Simulation summary

intermetallic Ni₂CuGa (#123), +4.5% shear strain between [110] and [001] | DFT (r2SCAN) | mean distance to the nearest neighbour: 2.449 Å | shortest distance from Ga to its first shell of neighbours: 2.449 Å | longest distance from Ga to its first shell of neighbours: 2.594 Å
BaMgIn3 (I-4m2) | DFT (PBEsol) | resistivity times mean free path, ρλ (along c): 36.34 10⁻¹⁶ Ω m²
wurtzite GaN (P63mc), +1% biaxial strain in the (11-20) plane | PET-MAD-S 1.6 (machine-learned potential) | energy relative to the unstrained cell: 2.780 meV/atom | mean in-plane stress, positive in tension: 3.857 GPa
In₂ZrF₆ (indium zirconium fluoride) (#164), -1.2% biaxial strain in the (0001) plane | optB88-vdW | lowest optical phonon at the zone centre (negative if imaginary): -38.36 cm⁻¹